Calculated properties

ZrSrO3 [Cmcm] by GGA-PBE (remark: doubtful: it includes the strain energy of another functional's geometry) → formation energy -3.29 eV per atom; vs measured: ZrSrO3 (Pnma): formation enthalpy = -422.6 kcal/mol (298 K)